Calculations on Hf0.5Zr0.5O2 in the tetragonal P42/nmc structure with Sc replacing 3.12% of the cations and F replacing 1.56% of the anions (stress-free, one quasi-random Zr16Hf15ScO63F cell) with r²SCAN+rVV10 yield a volume per cation site of 33.28 Å³.